First-principles data

crystal  symmetry  case  functional  remark  interstitial Br–vacancy binding energy without zero-point correction (positive = attractive) [eV]  trapping energy of interstitial bromine at the vacancy (positive if trapping is favourable, including r2SCAN zero-point energy) [eV]
CuAl$_{2}$  I4/mcm  V_Cu–Br complex, Br surrounded by 6 Al and 2 Cu, one Al atom transferred from the Al to the Cu sublattice  r2SCAN+rVV10 on rescaled r2SCAN geometries  not checked against measurements; the small cell strains the interstitial, raising its energy  1.18  1.19
NiAl  Pm-3m  Br trapped at a vacancy of Ni, Br next to 8 Al and 6 Ni  RPBE on rescaled r2SCAN geometries  not checked against measurements; the small cell strains the interstitial, raising its energy  3.55  3.57